Relaxed structures from a DFT study of atomic P adsorbed on Al/Cu-terminated θ-CuAl2(101)

They can include metastable forms and reference structures, such as a clean host or a free molecule. Learned potentials proposed many of the starting structures, and made any amorphous part.

A slab (Al48Cu24P), relaxed in rev-vdW-DF2 with the first 30 atoms held:
73
Lattice="12.0884 0 0 -3.0221 11.6434 0 0 0 20" pbc="T T F"
Al 3.979 2.763 6
Al 10.023 2.763 6
Al 0.957 6.644 6
Al 7.001 6.644 6
Al -2.065 10.525 6
Al 3.979 10.525 6
Cu 0 1.254 6.348
Cu 6.044 1.254 6.348
Cu 3.022 5.135 6.348
Cu 9.066 5.135 6.348
Cu 0 9.016 6.348
Cu 6.044 9.016 6.348
Al 0.957 3.626 6.696
Al 7.001 3.626 6.696
Al 3.979 7.507 6.696
Al 10.023 7.507 6.696
Al 0.957 11.388 6.696
Al 7.001 11.388 6.696
Al 2.065 1.235 7.896
Al 8.11 1.235 7.896
Al -0.957 5.116 7.896
Al 5.088 5.116 7.896
Al 2.065 8.997 7.896
Al 8.11 8.997 7.896
Cu 3.022 3.607 8.244
Cu 9.066 3.607 8.244
Cu 0 7.488 8.244
Cu 6.044 7.488 8.244
Cu 3.022 11.369 8.244
Cu 9.066 11.369 8.244
Al 5.066 2.074 8.622
Al 11.114 2.079 8.621
Al 2.055 5.969 8.595
Al 8.095 5.964 8.581
Al -0.964 9.849 8.585
Al 5.051 9.852 8.588
Al 7.016 3.581 9.742
Al 10.024 7.445 9.739
Al 0.972 3.563 9.77
Al 3.992 7.457 9.752
Al 0.956 11.324 9.81
Al 7.001 11.324 9.76
Cu -0.012 5.918 10.126
Cu 6.038 5.94 10.136
Cu 9.048 9.813 10.139
Cu 3.019 2.03 10.181
Cu 9.025 2.039 10.156
Cu 3.002 9.825 10.169
Al 0.965 0.519 10.512
Al 4.022 4.368 10.498
Al 10.03 4.383 10.493
Al 0.993 8.22 10.461
Al 7 8.275 10.499
Al 6.858 0.568 10.603
Al 8.097 5.908 11.639
Al -0.996 9.689 11.578
Al 5.04 9.776 11.633
Al 11.121 2.033 11.69
Al 2.011 5.87 11.676
Cu 9.078 0.447 12.03
Al 4.969 2.151 11.981
Cu -0.024 4.341 12.025
Cu 6.133 4.38 12.026
Cu 3.057 8.158 12.028
Cu 9.073 8.203 12.023
Cu 2.968 0.327 12.112
Al 7.735 2.574 12.342
Al 4.723 6.42 12.344
Al -1.33 6.454 12.331
Al 7.693 10.286 12.35
Al 1.927 2.965 12.378
Al 1.589 10.129 12.368
P 3.412 1.857 13.759

A slab (Al48Cu24P), relaxed in rev-vdW-DF2 with the first 30 atoms held:
73
Lattice="12.0884 0 0 -3.0221 11.6434 0 0 0 20" pbc="T T F"
Al 3.979 2.763 6
Al 10.023 2.763 6
Al 0.957 6.644 6
Al 7.001 6.644 6
Al -2.065 10.525 6
Al 3.979 10.525 6
Cu 0 1.254 6.348
Cu 6.044 1.254 6.348
Cu 3.022 5.135 6.348
Cu 9.066 5.135 6.348
Cu 0 9.016 6.348
Cu 6.044 9.016 6.348
Al 0.957 3.626 6.696
Al 7.001 3.626 6.696
Al 3.979 7.507 6.696
Al 10.023 7.507 6.696
Al 0.957 11.388 6.696
Al 7.001 11.388 6.696
Al 2.065 1.235 7.896
Al 8.11 1.235 7.896
Al -0.957 5.116 7.896
Al 5.088 5.116 7.896
Al 2.065 8.997 7.896
Al 8.11 8.997 7.896
Cu 3.022 3.607 8.244
Cu 9.066 3.607 8.244
Cu 0 7.488 8.244
Cu 6.044 7.488 8.244
Cu 3.022 11.369 8.244
Cu 9.066 11.369 8.244
Al 5.072 2.083 8.593
Al 11.11 2.085 8.603
Al 2.035 5.967 8.578
Al 8.109 5.982 8.583
Al -0.981 9.841 8.612
Al 5.081 9.834 8.579
Al 6.989 3.592 9.735
Al 3.979 7.421 9.728
Al 0.981 3.568 9.77
Al 10.028 7.467 9.757
Al 0.959 11.316 9.774
Al 7.002 11.349 9.772
Cu -0.015 5.931 10.143
Cu 6.046 5.941 10.135
Cu 3.021 9.771 10.108
Cu 3.035 2.043 10.166
Cu 9.032 2.049 10.161
Cu 9.039 9.831 10.176
Al 7.018 0.493 10.389
Al 0.941 0.499 10.527
Al 3.984 4.429 10.488
Al 10.034 4.398 10.497
Al 7.071 8.228 10.485
Al 0.949 8.287 10.519
Al 2.013 5.896 11.642
Al 5.051 9.643 11.64
Al 11.047 2.006 11.677
Al 8.083 5.871 11.683
Al -0.953 9.773 11.679
Al 4.919 2.167 11.92
Cu 3.025 0.423 12.038
Cu 0.023 4.307 12.026
Cu 6.043 4.389 12.036
Cu 3.016 8.206 12.021
Cu 9.105 8.198 12.047
Cu 8.982 0.424 12.102
Al 7.871 2.825 12.322
Al -1.329 6.418 12.338
Al 4.682 6.451 12.333
Al 7.677 10.288 12.346
Al 1.891 10.463 12.348
Al 1.633 2.498 12.379
P 6.622 0.63 12.778

A slab (Al48Cu24P), relaxed in rev-vdW-DF2 with the first 30 atoms held:
73
Lattice="12.0884 0 0 -3.0221 11.6434 0 0 0 20" pbc="T T F"
Al 3.979 2.763 6
Al 10.023 2.763 6
Al 0.957 6.644 6
Al 7.001 6.644 6
Al -2.065 10.525 6
Al 3.979 10.525 6
Cu 0 1.254 6.348
Cu 6.044 1.254 6.348
Cu 3.022 5.135 6.348
Cu 9.066 5.135 6.348
Cu 0 9.016 6.348
Cu 6.044 9.016 6.348
Al 0.957 3.626 6.696
Al 7.001 3.626 6.696
Al 3.979 7.507 6.696
Al 10.023 7.507 6.696
Al 0.957 11.388 6.696
Al 7.001 11.388 6.696
Al 2.065 1.235 7.896
Al 8.11 1.235 7.896
Al -0.957 5.116 7.896
Al 5.088 5.116 7.896
Al 2.065 8.997 7.896
Al 8.11 8.997 7.896
Cu 3.022 3.607 8.244
Cu 9.066 3.607 8.244
Cu 0 7.488 8.244
Cu 6.044 7.488 8.244
Cu 3.022 11.369 8.244
Cu 9.066 11.369 8.244
Al 5.079 2.073 8.59
Al 11.114 2.091 8.56
Al 2.046 5.972 8.578
Al 8.086 5.971 8.57
Al -0.984 9.846 8.596
Al 5.099 9.86 8.629
Al 0.965 3.576 9.745
Al 7.002 3.59 9.722
Al 3.982 7.45 9.738
Al 10.033 7.442 9.733
Al 0.977 11.313 9.754
Al 7.035 11.362 9.802
Cu 3.018 2.046 10.145
Cu 9.051 2.053 10.149
Cu -0.011 5.932 10.134
Cu 6.026 5.927 10.141
Cu 3.057 9.822 10.193
Cu 9.044 9.812 10.179
Al 0.979 0.49 10.518
Al 7.022 0.514 10.48
Al 3.977 4.396 10.5
Al 10.026 4.402 10.486
Al 0.951 8.272 10.502
Al 6.958 8.265 10.481
Al 5.07 2.015 11.649
Al 11.146 2.075 11.553
Al 8.061 5.866 11.646
Al 2.005 5.866 11.666
Al -0.999 9.767 11.672
Al 4.98 9.605 11.865
Cu 3.063 0.439 12.024
Cu 0.031 4.326 12.025
Cu 6.033 4.336 12.026
Cu 2.962 8.145 12.033
Cu 9.128 8.134 11.989
Cu 9.11 0.596 12.085
Al 1.703 2.562 12.338
Al 7.744 2.652 12.311
Al 4.691 6.443 12.332
Al 7.735 10.142 12.345
Al -1.335 6.386 12.35
Al 1.67 10.288 12.352
P 5.948 10.712 13.73

A slab (Al48Cu24P), relaxed in rev-vdW-DF2 with the first 30 atoms held:
73
Lattice="12.0884 0 0 -3.0221 11.6434 0 0 0 20" pbc="T T F"
Al 3.979 2.763 6
Al 10.023 2.763 6
Al 0.957 6.644 6
Al 7.001 6.644 6
Al -2.065 10.525 6
Al 3.979 10.525 6
Cu 0 1.254 6.348
Cu 6.044 1.254 6.348
Cu 3.022 5.135 6.348
Cu 9.066 5.135 6.348
Cu 0 9.016 6.348
Cu 6.044 9.016 6.348
Al 0.957 3.626 6.696
Al 7.001 3.626 6.696
Al 3.979 7.507 6.696
Al 10.023 7.507 6.696
Al 0.957 11.388 6.696
Al 7.001 11.388 6.696
Al 2.065 1.235 7.896
Al 8.11 1.235 7.896
Al -0.957 5.116 7.896
Al 5.088 5.116 7.896
Al 2.065 8.997 7.896
Al 8.11 8.997 7.896
Cu 3.022 3.607 8.244
Cu 9.066 3.607 8.244
Cu 0 7.488 8.244
Cu 6.044 7.488 8.244
Cu 3.022 11.369 8.244
Cu 9.066 11.369 8.244
Al 5.065 2.089 8.589
Al 11.116 2.081 8.576
Al 2.041 5.955 8.593
Al 8.084 5.961 8.578
Al -0.972 9.836 8.612
Al 5.073 9.845 8.584
Al 0.968 3.554 9.733
Al 0.978 11.327 9.748
Al 7.012 11.346 9.725
Al 7.005 3.568 9.758
Al 3.981 7.441 9.752
Al 10.013 7.445 9.764
Cu 3 2.018 10.144
Cu 9.049 2.05 10.146
Cu -0.012 5.934 10.148
Cu 6.008 5.916 10.139
Cu 3.024 9.8 10.13
Cu 9.074 9.79 10.169
Al 6.995 0.504 10.502
Al 3.976 4.356 10.51
Al 10.05 4.366 10.527
Al 0.949 8.296 10.491
Al 6.988 8.256 10.505
Al 0.975 0.427 10.554
Al 11.096 1.967 11.627
Al 8.045 5.835 11.621
Al 5.034 1.988 11.664
Al 2.02 5.871 11.65
Al 5.032 9.778 11.661
Al -1.011 9.743 11.867
Cu 3.06 0.403 12.038
Cu 9.055 0.444 12.024
Cu 0.048 4.259 11.996
Cu 6.04 4.299 12.035
Cu 3.038 8.188 12.022
Cu 8.937 8.159 12.079
Al 1.678 2.489 12.337
Al 7.698 2.529 12.35
Al -1.201 6.403 12.315
Al 4.674 6.394 12.344
Al 1.741 10.323 12.342
Al 7.708 10.357 12.286
P -1.499 8.258 13.684
